Formula & Space group & Method & Result \\
\hline
Li2GeO3 & Cmc2_1, No. 36 & r2SCAN meta-GGA & largest squared coupling factor of the longitudinal thickness mode 11.3 %; maximum longitudinal piezoelectric coefficient d33 11.0 pC/N; maximum longitudinal piezoelectric stress coefficient 1.09 C/m2; maximum effective transverse piezoelectric coefficient e31,f 0.74 C/m2; largest g33 over all crystal orientations 135.5 mV m/N; maximum piezoelectric energy-harvesting FOM (e31,f)²/(ε_0ε_r) 7.4 GPa \\
LiMgSCl & Pmn2_1, No. 31 & r2SCAN meta-GGA & largest squared coupling factor of the longitudinal thickness mode 7.9 %; maximum longitudinal piezoelectric coefficient d33 15.1 pC/N; maximum longitudinal piezoelectric stress coefficient 0.49 C/m2; maximum effective transverse piezoelectric coefficient e31,f 0.46 C/m2; largest g33 over all crystal orientations 245.0 mV m/N; maximum piezoelectric energy-harvesting FOM (e31,f)²/(ε_0ε_r) 3.8 GPa \\
Li2SrGeO4 & I-42m, No. 121 & r2SCAN meta-GGA & largest squared coupling factor of the longitudinal thickness mode 4.2 %; maximum longitudinal piezoelectric coefficient d33 6.9 pC/N; maximum longitudinal piezoelectric stress coefficient 0.72 C/m2; maximum effective transverse piezoelectric coefficient e31,f 0.97 C/m2; largest g33 over all crystal orientations 83.3 mV m/N; maximum piezoelectric energy-harvesting FOM (e31,f)²/(ε_0ε_r) 11.0 GPa \\
NaBaCoH6 & F-43m, No. 216 & r2SCAN meta-GGA & largest squared coupling factor of the longitudinal thickness mode 7.0 %; maximum longitudinal piezoelectric coefficient d33 21.7 pC/N; maximum longitudinal piezoelectric stress coefficient 0.58 C/m2; largest g33 over all crystal orientations 214.0 mV m/N; piezoelectric d coefficient for hydrostatic loading 0.0 pC/N; maximum shear piezoelectric coefficient 37.5 pC/N \\
Li2AgBiBr6 & C2, No. 5 & r2SCAN+rVV10 & largest squared coupling factor of the longitudinal thickness mode 1.1 %; maximum longitudinal piezoelectric coefficient d33 9.7 pC/N; maximum longitudinal piezoelectric stress coefficient 0.19 C/m2; largest g33 over all crystal orientations 94.0 mV m/N; piezoelectric d coefficient for hydrostatic loading 8.0 pC/N; maximum shear piezoelectric coefficient 25.5 pC/N \\
TiVN3 & Cc, No. 9 & r2SCAN meta-GGA & largest squared coupling factor of the longitudinal thickness mode 1.3 %; maximum longitudinal piezoelectric coefficient d33 3.8 pC/N; maximum longitudinal piezoelectric stress coefficient 0.68 C/m2; maximum effective transverse piezoelectric coefficient e31,f 0.79 C/m2; largest g33 over all crystal orientations 21.7 mV m/N; maximum piezoelectric energy-harvesting FOM (e31,f)²/(ε_0ε_r) 3.5 GPa \\
BaNdGaO4 & P212121 & r2SCAN meta-GGA & largest squared coupling factor of the longitudinal thickness mode 0.0 %; maximum longitudinal piezoelectric coefficient d33 0.6 pC/N; maximum longitudinal piezoelectric stress coefficient 0.04 C/m2; maximum effective transverse piezoelectric coefficient e31,f 0.11 C/m2; largest g33 over all crystal orientations 3.6 mV m/N; maximum piezoelectric energy-harvesting FOM (e31,f)²/(ε_0ε_r) 0.1 GPa \\
Sr2OF2 & P3m1, No. 156 & r2SCAN meta-GGA & largest squared coupling factor of the longitudinal thickness mode 4.2 %; maximum longitudinal piezoelectric coefficient d33 33.8 pC/N; maximum longitudinal piezoelectric stress coefficient 0.50 C/m2; largest g33 over all crystal orientations 253.5 mV m/N; piezoelectric d coefficient for hydrostatic loading 9.9 pC/N; maximum shear piezoelectric coefficient 43.0 pC/N \\
BaNdO(BO3) & R32, No. 155 & r2SCAN meta-GGA & largest squared coupling factor of the longitudinal thickness mode 6.2 %; maximum longitudinal piezoelectric coefficient d33 16.8 pC/N; maximum longitudinal piezoelectric stress coefficient 1.56 C/m2; maximum effective transverse piezoelectric coefficient e31,f 2.16 C/m2; largest g33 over all crystal orientations 56.2 mV m/N; maximum piezoelectric energy-harvesting FOM (e31,f)²/(ε_0ε_r) 17.7 GPa \\
Li2CaSiO4 & Pmn21 & r2SCAN meta-GGA & largest squared coupling factor of the longitudinal thickness mode 4.4 %; maximum longitudinal piezoelectric coefficient d33 16.4 pC/N; maximum longitudinal piezoelectric stress coefficient 0.79 C/m2; maximum effective transverse piezoelectric coefficient e31,f 1.28 C/m2; largest g33 over all crystal orientations 141.4 mV m/N; maximum piezoelectric energy-harvesting FOM (e31,f)²/(ε_0ε_r) 16.5 GPa \\
NaLiZnBr4 & Pna21 & r2SCAN+rVV10 & largest squared coupling factor of the longitudinal thickness mode 11.3 %; maximum longitudinal piezoelectric stress coefficient 0.36 C/m2; maximum effective transverse piezoelectric coefficient e31,f 0.40 C/m2; maximum piezoelectric energy-harvesting FOM (e31,f)²/(ε_0ε_r) 3.1 GPa; max. thickness-shear k² 22.2 % \\
Li2CaGeO4 & I-42m, No. 121 & r2SCAN meta-GGA & largest squared coupling factor of the longitudinal thickness mode 7.8 %; maximum longitudinal piezoelectric coefficient d33 11.4 pC/N; maximum longitudinal piezoelectric stress coefficient 1.08 C/m2; maximum effective transverse piezoelectric coefficient e31,f 1.76 C/m2; largest g33 over all crystal orientations 109.3 mV m/N; maximum piezoelectric energy-harvesting FOM (e31,f)²/(ε_0ε_r) 29.3 GPa \\